Simulation summary

monoclinic La<sub>4</sub>Zr<sub>3</sub>TiBi<sub>2</sub>Sb<sub>2</sub> in C2, monoclinic was studied in DFT-r2SCAN, where its average distance from the Ti site to its 8 nearest neighbors equals 3.095 Å.
orthorhombic B<sub>5</sub>Al<sub>3</sub>PSb<sub>7</sub> in Pmm2, orthorhombic (-2.4% uniaxial strain along [100]) was studied in vdW-DF2, where its calculated band gap equals 0.0 eV.
Within r²SCAN+SOC, cubic W<sub>3</sub>Au in Pm-3n, cubic (+1.6% uniaxial strain along [111], other dimensions held) is found to have a ΔE vs. the undeformed cell of 4.111 meV per atom and a uniaxial stress (+ tensile, − compressive) of 4.982 GPa.
Within HISS, monoclinic La<sub>3</sub>Cu<sub>2</sub>Sn<sub>4</sub> in C2/m, monoclinic (+2% biaxial strain in the (100) plane, other dimensions held) is found to have a calculated band gap of 0.0 eV.
monoclinic Sr<sub>3</sub>MoO<sub>6</sub> in C2/m, monoclinic was studied in HSEsol, where its calculated minimum vertical band gap equals 3.718 eV.
trigonal Ti<sub>3</sub>SbO<sub>2</sub> in P-3m1, trigonal was studied in DFT-PBEsol, where its near-Fermi-level density of states (DOS, window half-width ≈ 0.2 eV) equals 0.835 states/eV per atom.
Within DFT-HSE06, cubic Ni<sub>7</sub>Ge in Fm-3m, cubic is found to have a calculated band gap of 0.0 eV.
Within BEEF-vdW, tetragonal La<sub>2</sub>Cu<sub>2</sub>S<sub>5</sub> in P4<sub>2</sub>/m, tetragonal is found to have a calculated band gap of 0.0 eV.
cubic Sc<sub>6</sub>In<sub>2</sub>N in Fm-3m, cubic (+3% biaxial strain in the (111) plane) was studied in r²SCAN-L, where its near-Fermi-level density of states (DOS, window half-width ≈ 0.2 eV) equals 1.057 states/eV per atom, its ΔE vs. the undeformed cell equals 18.09 meV per atom and its average in-plane stress (σ<sub>xx</sub> + σ<sub>yy</sub>)/2 (tensile > 0) equals 4.942 GPa.
tetragonal Mg<sub>2</sub>TeSO<sub>8</sub> in P-4m2, tetragonal was studied in DFT-PBEsol, where its atomic volume equals 23 Å3/atom.
Within DFT-r2SCAN, monoclinic HfZrSi<sub>4</sub>C<sub>6</sub> in Cm, monoclinic (+1% biaxial strain in the (001) plane) is found to have a calculated band gap of 0.7 eV.
Within DFT-r2SCAN, tetragonal Ti<sub>5</sub>Pd in P4/mmm, tetragonal (+1.6% uniaxial strain along [001], other dimensions held) is found to have a calculated band gap of 0.0 eV.
K2MoOCl5 in I4mm was studied in DFT-HSE06, where its ΔE<sub>f</sub> equals -1.7 eV atom⁻¹.
Within rVV10, monoclinic Sr<sub>2</sub>CdO<sub>2</sub>I<sub>2</sub> in C2/m, monoclinic is found to have a softest optical mode frequency at q = 0 (negative if unstable) of 53.25 cm-1.
Within HISS, a sheet of USbAsO6 (remark: doubtful) is found to have a conduction band minimum below the vacuum level of 2.7 eV.
Ca5PdAg4 in P4/mmm was studied in r²SCAN+SOC, where its ΔE<sub>f</sub> equals -0.4 eV atom⁻¹.